Simulation summary

At the r²SCAN level, fcc rhodium (100) surface with one adsorbed fluorine atom per cell (surface cell area 116 Å²) shows a mean interatomic distance of bonded Rh–F pairs linking added atoms and substrate of 2.09 Å.